Crystal, Case, Method, Remark, "log10 of the reactive sticking coefficient at 300 °C, neglecting site blocking by the layer"
the reaction Ru(acac)2(CO)2* → Ru(CH3C(O)CHC(CH2)O)(acac)(CO)2* + H* on Ru(0001) precovered with 3.8 NH per nm², "1.59 nm² cell, acac: acetylacetonate", harmonic transition-state theory on rev-vdW-DF2, "this method missed its lab check on clean surfaces' barriers; any barrier to entering the layer is left out; may be too fast, as any rise to the separated fragments isn't counted", 0.0
reaction NH3* → NH2* + H* on Ir(211) precovered with 1.6 hfac per nm², "1.82 nm² cell, hfac: hexafluoroacetylacetonate", harmonic transition-state theory on RPBE//rev-vdW-DF2, any barrier to entering the layer is left out, -2.2